When trigonal Si3Sn [P3m1, No. 156] (+2% biaxial strain in the (0001) plane) is calculated with LAK, the cell volume per atom is 25.0 Å³ per atom.